Simulation summary

Within optB88-vdW//rev-vdW-DF2, the reaction SiH3Cl* → SiH3* + Cl* on Si-terminated PtSi(011) (axes b < a < c) precovered with 3.8 CH3 per nm² (periodic surface cell of 1.58 square nanometres) (remark: not checked against measurements) is found to have a reaction energy with each species adsorbed separately of -1.32 eV.
Within r²SCAN on HSE06 geometries, Ga on Si's site next to Ga on Si's site in α-quartz SiO2 (space group P3221) (charge -1, spin 1/2, about C1 symmetry, nucleus: O with 1 Si at 1.58 Å and 1 Ga at 1.78 Å, 2.91 Å from the atom with the most spin) (remark: in a test radical the isotropic part was over 25% off the all-electron value) is found to have an a_iso(¹⁷O) of -2.34 MHz and an anisotropic ¹⁷O hyperfine coupling constant b (A∥ = a + 2b) of -6.78 MHz.
Within LC-ωPBE-D3(BJ)/SMD//B3LYP-D4, the aqueous Si(CH₃)₂(NH₂)-NHSiH₃ + H₂F₃⁻ reaction (Si–N cleavage, SiCN cluster model) (with 3 extra explicit water molecules and 1 M etchant, via an associative route) (remark: this method missed its lab check; probably overstates the barrier, as another protonated group would leave first; ωB97M-V's Si-N barriers are far below those from measured etch rates) is found to have a largest free energy barrier at 25 °C measured from the reactants or any preceding minimum of 41.3 kJ mol⁻¹ and a log10(k_Eyring/s⁻¹) per bond at 25 °C with 1 mol/L etchant of 5.6.
the reaction 1/3 Ru3(CO)12(g) + Al(CH3)3(g) → RuAl(s) + 3/2 C2H6(g) + 4 CO(g) was studied in r²SCAN+rVV10//rev-vdW-DF2 (remark: this method missed its lab check, putting depositions too far uphill), where its E_elec(products) − E_elec(reactants) equals 1.06 eV, its reaction free energy ΔG(T = 200 °C, pi = 1 bar for each gas) equals -1.55 eV, its reaction free energy ΔG(T = 300 °C, pi = 1 bar for each gas) equals -2.07 eV and its reaction free energy ΔG(T = 400 °C, pi = 1 bar for each gas) equals -2.58 eV.
gaseous TeOF (name: fluorooxotellurium) was studied in binary-encounter-Bethe (BEB) theory on G0W0 levels//ωB97X-D3(BJ) (remark: not checked against measurements), where its total electron-impact ionization cross section at 70 eV equals 7.02 Å², its total electron-impact ionization cross section at 100 eV equals 7.03 Å², its total electron-impact ionization cross section at 200 eV equals 5.86 Å², its total electron-impact ionization cross section at 500 eV equals 3.59 Å² and its total electron-impact ionization cross section at 1000 eV equals 2.21 Å².
Within HSE06 ΔSCF on r²SCAN+rVV10 geometries, a Cl atom (bonded to Zn of the surface) of reacted AlCl3 (split into AlCl2 (on O and Zn) and Cl (on Zn)) on hydroxylated wurtzite ZnO(0001), with 5.6 bridging OH per nm² (coverage 0.92 per nm²) (remark: not checked against measurements; the slab has an unscreened polarization field; other products may be lower) is found to have a Cl 2p3/2 binding energy shift relative to Cl bonded to Al in gas-phase AlCl₃ of -4.98 eV.
Sc(MeCp)3 adsorbed on Sc/Si-terminated ScSi(010) (axes c < a < b) was studied in optB88-vdW//rev-vdW-DF2 (remark: the same calculation in rev-vdW-DF2 missed its lab check on binding energies; an adsorbed state has a lower form, perhaps behind a barrier), where its adsorption free energy in the harmonic approximation at 200 °C and 10 Pa equals -0.54 eV, its adsorption free energy in the harmonic approximation at 300 °C and 10 Pa equals -0.20 eV and its adsorption free energy in the harmonic approximation at 400 °C and 10 Pa equals 0.12 eV.
An In atom (bonded to 5 O; 2.51 Å from the defect) at an O vacancy (charge +2; the missing O was bonded to 3 In and 1 Zn; nearest metals Zn at 2.1 Å, In at 2.4 Å, In at 2.5 Å, In at 3.0 Å and Zn at 3.7 Å) in amorphous In-Zn oxide (In:Zn = 2:1) was studied in r²SCAN (remark: such values missed their lab check, which had only other elements; a learned potential made the glass; includes a lasting rearrangement of the glass), where its ¹¹⁵In C_Q equals -388 MHz and its asymmetry parameter η of the electric field gradient tensor equals 0.58.
Within r²SCAN+rVV10, polar orthorhombic (Pca21) ZrO2 with Sn on 6.25% of the cation sites ((111) film at 0% biaxial strain, one quasi-random Zr30Sn2O64 cell) is found to have a mean atomic charge of Sn from Bader analysis of 2.60 e, a mean atomic charge of Zr from Bader analysis of 2.69 e and a mean atomic charge of O from Bader analysis of -1.34 e.
Within rev-vdW-DF2, the conversion of adsorbed CH₂CC(O)O and adsorbed oxygen into adsorbed CHCC(O)O and adsorbed OH on Ir(100) (remark: this method missed its lab check) is found to have a barrier height from the separately adsorbed reactants of 1.06 eV.
The band of the Si-H stretch of SiH bonded to three Si (the lower in wavenumber of 2 such; one mode per cell) at the reacting site after the step SiH3CH3(g) → SiH3* + CH3* (at two bonded surface atoms (bare Si and bare Si)) on H/Si(110) (H-capped everywhere but the reacting site) (slab model with a cell area of 1.3 nm²) was studied in GGA-PBEsol (remark: the product may have lower forms), where its avg. bond length (stretching bonds) equals 1.510 Å.
Within transition-state theory on HSE06-D3(BJ)//r²SCAN+rVV10, the etch step (*N)3SiF + CF4(g) → (*N)2SiF2 + *N(CF3) (CF4 breaking the Si-N back bond) on amorphous Si₃N₄ surface with 4.3 F/nm² and 4.3 NH/nm² (Si site with initial bond lengths Si-F 1.58 Å and Si-N 1.73, 1.77, 1.80 Å, breaking the 1.73 Å bond, 1.16 nm² cell) (remark: r2SCAN+rVV10 missed its lab check on barriers; a lower path may exist; a structure isn't fully relaxed; its edge-sharing tetrahedra may be unusually reactive; its electronic state is in doubt; one patch of a glass that a learned potential made; one site of one small amorphous model; the surface is metastable, as it has a lower form) is found to have a log10 reaction rate (s⁻¹ per free site, from gas, 1 Torr, 25 °C) of -64.3, a log10 reaction rate (s⁻¹ per free site, from gas, 1 Torr, 250 °C) of -35.7, a log10 reaction rate (s⁻¹ per free site, from gas, 1 Torr, 600 °C) of -20.3, a log10(k/s⁻¹) for barrier crossing from the adsorbed state at 25 °C of -57.4 and a log10(k/s⁻¹) for barrier crossing from the adsorbed state at 250 °C of -27.6.